{"compound": "Al3BN4", "system": "2D form", "method": "PBE+D3", "remark": "doubtful: the cell and its end members may not have kept one structure", "ΔE_mix vs. isostructural 2D BN and 2D AlN [meV atom⁻¹]": 192.4}
{"compound": "AlB3N4", "system": "2D form", "method": "PET-OMAD-S (machine-learned potential)", "remark": "doubtful: the cell and its end members may not have kept one structure", "ΔE_mix vs. isostructural 2D BN and 2D AlN [meV atom⁻¹]": 254.3}
{"compound": "AlBN2", "system": "2D form", "method": "GGA-PBEsol", "remark": "doubtful: the cell and its end members may not have kept one structure", "ΔE_mix vs. isostructural 2D BN and 2D AlN [meV atom⁻¹]": 284.4}